Relaxed structures from a DFT study of the reaction MoF5* → MoF4* + F* on Si-terminated Mo3Si(110) precovered with 5.9 CH3 per nm²

They can include metastable forms and reference structures, such as a clean host or a free molecule. Learned potentials proposed many of the starting structures, and made any amorphous part.

A slab (C8H24Mo48Si24), relaxed in rev-vdW-DF2 with the first 32 atoms held:
104
Lattice="11.9807 0 0 -3.9936 11.2955 0 0 0 22.5" pbc="T T F"
Si 5.99 0 6
Si 9.984 1.412 6
Si 1.997 2.824 6
Si 5.99 4.236 6
Si -1.997 5.648 6
Si 1.997 7.06 6
Si 5.99 8.472 6
Si -1.997 9.884 6
Mo 0.499 0.706 6.865
Mo 3.494 0.706 6.865
Mo -0.499 3.53 6.865
Mo 8.486 3.53 6.865
Mo 4.493 6.354 6.865
Mo 7.488 6.354 6.865
Mo 0.499 9.178 6.865
Mo 3.494 9.178 6.865
Mo 7.987 0.706 7.729
Mo 5.99 2.118 7.729
Mo 3.994 3.53 7.729
Mo 1.997 4.942 7.729
Mo 0 6.354 7.729
Mo -1.997 7.766 7.729
Mo 7.987 9.178 7.729
Mo 5.99 10.589 7.729
Mo 1.498 2.118 8.594
Mo 10.483 2.118 8.594
Mo 6.489 4.942 8.594
Mo 9.485 4.942 8.594
Mo 2.496 7.766 8.594
Mo 5.491 7.766 8.594
Mo -1.498 10.589 8.594
Mo 1.498 10.589 8.594
Si 0.008 0.019 9.428
Si 3.991 1.414 9.439
Si 7.993 2.82 9.44
Si 0.001 4.24 9.43
Si 3.984 5.658 9.437
Si 7.992 7.059 9.438
Si 0.006 8.462 9.437
Si 3.999 9.887 9.428
Mo 9.457 0.652 10.342
Mo 6.533 0.753 10.329
Mo 5.451 3.475 10.319
Mo 2.514 3.59 10.342
Mo -1.449 6.394 10.349
Mo -2.544 9.122 10.332
Mo 6.544 9.256 10.284
Mo 1.442 6.273 10.383
Mo 1.988 0.693 11.111
Mo 7.982 4.93 11.111
Mo 6.008 6.353 11.134
Mo 4.007 7.785 11.115
Mo 1.992 9.196 11.113
Mo -0.007 10.592 11.128
Mo 0.008 2.129 11.157
Mo 9.995 3.542 11.151
Mo 4.481 2.051 11.986
Mo 7.522 2.172 11.998
Mo 3.572 4.992 11.979
Mo 8.435 7.714 12.005
Mo -0.472 7.851 11.994
Mo 4.437 10.534 12.009
Mo 7.524 10.65 12.031
Mo 0.379 4.768 12.198
Si 6.035 8.55 12.67
Si 5.997 0.024 12.849
Si 9.967 1.407 12.835
Si 2.037 2.804 12.826
Si 5.978 4.198 12.837
Si 9.955 5.668 12.842
Si 2.02 7.12 12.752
Si -2.004 9.879 12.83
C 0.463 4.886 14.42
C 2.302 2.263 14.646
C 2.43 7.285 14.614
H 3.087 1.492 14.687
C 10.098 1.612 14.734
H -0.177 4.042 14.734
C 6.023 4.535 14.725
C 9.372 5.681 14.667
H 8.375 6.143 14.73
H 3.082 8.165 14.703
C -1.948 10.042 14.74
C 1.822 10.994 14.73
H 1.452 4.739 14.865
H 6.076 5.615 14.931
H 0.04 5.798 14.855
H 1.22 10.092 14.912
H 10.986 2.195 15.018
H 2.973 6.406 14.994
H 1.38 1.827 15.063
H 9.202 2.123 15.125
H 9.302 4.655 15.06
H -1.033 10.545 15.081
H -2.817 10.614 15.102
H 5.338 0.559 15.224
H 10.155 0.62 15.209
H 6.89 4.042 15.192
H 5.109 4.128 15.186
H 1.531 7.429 15.23
H -1.993 9.037 15.188
H 2.815 10.854 15.185
H 2.616 3.107 15.278
H -1.922 6.258 15.303
